First-principles data

Within r²SCAN+rVV10, the tetragonal CdSnAs$_{2}$(110)/rhombohedral Sb$_{2}$TeSe$_{2}$(0001) interface is found to have an interface dipole of 0.16 eV.

Within r²SCAN+rVV10, the cubic BAs(111)B/cubic BeS(111)A interface, lattice match 4 is found to have an interface dipole of -0.15 eV.

Within r²SCAN+rVV10, the cubic BAs(111)B/InSe(0001) [P$\bar{6}$m2] interface is found to have an interface dipole of 0.42 eV.

the rhombohedral Ge$_{4}$As$_{2}$Te$_{7}$(0001)/cubic ZrO$_{2}$(111) interface was studied in r²SCAN+rVV10, where its interface dipole equals -0.16 eV.

P63/mmc SrCuAs(0001) on R-3m Sb2Te2Se(0001) was studied in r²SCAN+rVV10, where its interface dipole equals -1.85 eV.

the cubic CoSi$_{2}$(111)/cubic Si(111) interface was studied in r²SCAN+rVV10, where its interface dipole equals 0.49 eV.

Within r²SCAN+rVV10, the rhombohedral Ba$_{2}$NF(10$\bar{1}$4)/tetragonal In$_{2}$S$_{3}$(001) interface is found to have an interface dipole of -4.08 eV.